According to optB86b-vdW, a parallel bilayer of Bi2Te3 in AbCaB CaBcA stacking (sites lettered from the bottom, anions in capitals) (remark: not checked against measurements) has an interlayer shear frequency ω_S in the rigid-layer model of 14.8 1/cm and an interlayer breathing mode of rigid layers of 18.4 1/cm.